DFT results

## initially bare (110)-oriented InP after a surface uptake of 6.1 × 10¹⁴ HCl/cm², removal of one surface atom as InCl3(g), 1.47 nm² cell
rev-vdW-DF2//r2SCAN+rVV10 results
remark: not checked against measurements; a rebuilt layer, which a real surface needn't reach; an upper bound
removal energy at the easiest site found, with any ligands taken from the surface: 3.03 eV

## gaseous GeMe(OH), name: hydroxo(methyl)germanium
B2GP-PLYP-D3(BJ)//ωB97X-D3(BJ) results
remark: not checked against measurements
vertical IP: 8.73 eV
adiabatic ionization energy: 8.40 eV
vertical electron affinity: 0.09 eV
AEA: 0.25 eV
vertical photodetachment energy of the anion: 0.33 eV

## a-SiO₂/a-InGaZnO₄ interface with a nearby oxygen vacancy, 5.6 Å into the amorphous SiO2 from interface 2, at a site bonded to 2 Si
HSE06 results
remark: one site in one model; not converged with the cell's size; this method missed its lab check
effective electron correlation energy, U_eff, of the defect in charge state +1: -3.33 eV

## gaseous HfCp2(NH2), name: amidobis(cyclopentadienyl)hafnium
ωB97M-V without VV10//ωB97X-D3(BJ) results
permanent dipole moment: 0.14 D